## rutile TiO2 supercell of 12 formula units with 3 Ti replaced by Ga and another 1 Ga added interstitially, lowest-energy arrangement identified, zero stress, space group P1, ideal rutile cell setting with a ≤ b
PBEsol on r²SCAN+rVV10 geometries results
remark: not checked against measurements; the rutile cell can't hold a distortion that may lower it
mean Born effective charge Z*aa of Ti: 5.37 e
average Z*bb(Ti): 5.40 e
Born effective charge along c averaged over all Ti ions: 6.61 e
mean Born effective charge Z*aa of Ga: 3.44 e
average Z*bb(Ga): 3.63 e
Born effective charge along c averaged over all Ga ions: 3.90 e

## Si-rich antiphase boundary on (1 1 1) with displacement vector 1/2[1 0 0] in fluorite CoSi2
LAK + Landauer transport results
remark: the same calculation in r2SCAN missed its lab check on pure metals' clean boundaries
resistance–area product (RA): 0.933 fΩ m²
average probability of electron reflection: 43.3 %
area-normalized Landauer conductance: 0.4636 ×10¹⁵ S/m²

## intermediate in the gas-phase protonolysis reaction IrF6 + HCl → IrClF5 + HF, quartet, whose only reacting bonds are the old Ir-F and the new H-F
ωB97X-D3(BJ) results
Ir–F separation for the bond that undergoes scission in the reaction: 2.09 angstrom
Mayer bond order of the Ir–F bond broken in the reaction: 0.37
H–Cl separation for the bond that undergoes scission in the reaction: 1.82 angstrom
Mayer bond order of the H–Cl bond broken in the reaction: 0.28
r(Ir–Cl) for the bond made in the reaction: 3.60 angstrom
Ir-Cl Mayer bond order (bond formed by the reaction): 0.03

## amorphous Si3N4 with 4.3 NH2 and 4.3 NH per nm², reaction N-H* + BuCCH → N-(BuCCH·H)* (BuCCH = 1-hexyne), 1.16 nm² cell
r²SCAN+rVV10 results
remark: not checked against measurements; its edge-sharing tetrahedra may be unusually reactive; one patch of a glass that a learned potential made; the slab has a lower form
energy of the adsorbed products relative to the separated reactants: -1.89 eV

## cubic Nb [Im-3m], coherent (112) twin boundary, 2% biaxial in-plane compression, following lateral sliding out of the ideal configuration
r2SCAN results
remark: not checked against measurements
fault energy per unit area: 256 mJ/m²

## reaction CFBr2(g) → CFBr(g) + Br(g)
r²SCAN-D4//ωB97X-D3(BJ) results
remark: not checked against measurements
BDE(0 K): 2.19 eV

## Fe adatom on Ag(111)
transition-state theory on r²SCAN+rVV10 results
remark: this method missed its lab check on barriers
per-path rate constant for hopping in the lowest-barrier direction at 25 °C: 7.8e+10 s⁻¹

## monoclinic YAl3N4 [Cm], Fe_Y, alloy with ordered site occupancies
r2SCAN results
nearest-neighbor Fe-N distance (charge state +2): 1.80 angstrom
Fe displacement from the ideal lattice site, charge state +2: 0.03 angstrom
nearest-neighbor Fe-N distance (charge state +1): 1.83 angstrom
Fe displacement from the ideal lattice site, charge state +1: 0.03 angstrom
nearest-neighbor Fe-N distance (charge state -1): 1.99 angstrom
Fe displacement from the ideal lattice site, charge state -1: 0.06 angstrom

## migration of the H atom deeper into Rh at its (111) surface, the most weakly bound atom of an adsorbed layer of 10.6 H atoms/nm² (6 per cell), with the others left on the surface, from its most stable site up to 2.15 Å deep to that 2.15 to 4.3 Å deep, no tunneling
rev-vdW-DF2 + harmonic transition-state theory results
remark: not checked against measurements
base-10 logarithm of the rate constant in s⁻¹ at 200 °C: 6.6
base-10 logarithm of the rate constant in s⁻¹ at 300 °C: 7.7
base-10 logarithm of the rate constant in s⁻¹ at 400 °C: 8.5

## Al-doped HfO2/SiO2 dielectric stack on the (001) surface of silicon, O atom (bonded to 2 Si at 1.62 Å with an angle of 152°; 3.3 Å from the defect's centre; 1.0 Å into the amorphous SiO2 from the Si/SiO2 interface at the channel's upper face) at a Si dangling bond (backed by three Si) (charge +1; 1.0 Å into the Si from the Si/SiO2 interface at the channel's upper face) in a stack
HSE06 ΔSCF results
remark: atoms' shifts narrowly missed their lab check; one small model of the interface
EB(O 1s, with defect) − EB(O 1s, same atom without defect): 0.31 eV

## hydroxylated wz-ZnO(0001) (5.6 μ-OH nm⁻²), C atom (in C3H9Si; bonded to 3 H and Si; one of 3 alike) of the adsorbed product of the step O-H* + SiMe3(NMe2) → O-SiMe3* + HNMe2, surface coverage 0.92 nm⁻²
r²SCAN+rVV10 results
remark: the slab has an unscreened polarization field; the product may have lower forms
d_min(C–H): 1.09 angstrom
length of the longest carbon–hydrogen bond: 1.10 angstrom
C–Si bond length: 1.88 angstrom
vertical position with respect to the top non-H surface atom prior to adsorption: 1.7 angstrom

## clean m-HfO2(-111), etch step *Hf + *OH + HCl(g) → *Hf-Cl + H2O(g) (HCl turning OH into H2O; once the site has reacted with 1 HCl), surface unit cell of 1.31 nm²
RPBE//r²SCAN+rVV10 results
remark: not checked against measurements; a barrierless path may exist
intrinsic activation energy (relative to the adsorbed reactant): 0.13 eV
energy of the transition state relative to the isolated reactants: 0.15 eV
reverse activation energy from the adsorbed products: 0.33 eV